C vacancy near the SiO₂/4H-SiC(112̄0) interface, 4-fold Si-coordinated site in 4H-SiC, 2.3 Å away from interface 1 by HSE (remark: one site in one model; the carrier is trapped on other atoms nearby; involves a charge that breaks a bond of the interface's own; this method missed its lab check) => A_iso(C1̄3) at the site of maximum spin density, q = +1 56.4 MHz